{"formula": "cyclo[C(CH2CH3)(O)CHCCHCH] adsorbed on Ir(100)", "xc": "rev-vdW-DF2", "net Bader charge on the adsorbate [e]": -0.75, "work function change on adsorption (one adsorbate per 1.19 nm²) [eV]": -0.92, "highest harmonic wavenumber of the adsorbate [cm-1]": 3064}
{"formula": "SiH3 adsorbed on the mixed nickel/silicon-terminated (111) face of NiSi already covered with 8.6 CO species per square nanometer", "case": "lateral cell area: 1.16 nm²", "xc": "rev-vdW-DF2", "remark": "the surface itself rearranges; the layer rearranges into a higher form than its reference, and a lower one may exist", "net Bader charge on the adsorbate [e]": 0.20, "work function change on adsorption [eV]": -0.05, "highest harmonic wavenumber of the adsorbate [cm-1]": 2221}
{"formula": "CF2 on the bare ruthenium (10-10) surface", "case": "molecular adsorbate, areal density 1.09 nm⁻²", "xc": "r²SCAN+rVV10", "remark": "at best metastable, as a reacted form is lower in r2SCAN+rVV10", "net Bader charge on the adsorbate [e]": -0.58, "work function change on adsorption [eV]": 0.21}
{"formula": "adsorbed CH3CHCH on Al-terminated NiAl(100)", "xc": "rev-vdW-DF2", "net Bader charge on the adsorbate [e]": -2.01, "work function change on adsorption (one adsorbate per 1.0 nm²) [eV]": -0.13, "highest harmonic wavenumber of the adsorbate [cm-1]": 2977}
{"formula": "Cu(P(CH3)3) adsorbed on Al-terminated θ-CuAl2(001) precovered with 10.9 Al per nm²", "case": "1.83 nm² cell", "xc": "rev-vdW-DF2", "net Bader charge on the adsorbate [e]": -1.03, "work function change on adsorption [eV]": -0.67, "highest harmonic wavenumber of the adsorbate [cm-1]": 3026}
{"formula": "Mo((CH3)3CN)2Cl2 adsorbed on Mo(110) precovered with 11.4 H per nm²", "case": "1.75 nm² cell", "xc": "rev-vdW-DF2", "net Bader charge on the adsorbate [e]": -1.58, "work function change on adsorption [eV]": -0.82, "highest harmonic wavenumber of the adsorbate [cm-1]": 3051}
{"formula": "atomic H adsorbed on Rh(211) precovered with 5.6 O per nm²", "case": "1.07 nm² cell", "xc": "rev-vdW-DF2", "remark": "the search may have missed a lower arrangement of the layer", "net Bader charge on the adsorbate [e]": -0.11, "work function change on adsorption [eV]": 0.03, "highest harmonic wavenumber of the adsorbate [cm-1]": 1346}
{"formula": "Si3H8 adsorbed on Si-terminated NiSi2(111) precovered with 1.7 PF3 per nm²", "case": "1.15 nm² cell", "xc": "rev-vdW-DF2", "net Bader charge on the adsorbate [e]": -0.05, "work function change on adsorption [eV]": 0.07, "highest harmonic wavenumber of the adsorbate [cm-1]": 2150}